First-principles data

La4In2O in I4/mmm, neutral missing O atom (VO), 35-atom simulation cell, with respect to the elemental phases
functional: HSE06
remark: doubtful: it includes the strain energy of another functional's geometry
ΔEf: 6.05 eV

MgSn3O4, sheet
functional: HISS
calculated largest energy gap near the Fermi level: 3.438 eV
calculated energy separation between the highest filled and lowest empty states: 3.438 eV